Computed values

With DFT-r2SCAN, we obtain for NiWO4 (P2/c) (spins alternating (001) planes) a density of 7.972 g/cm³ and a mean distance to the nearest neighbour of 1.883 Å.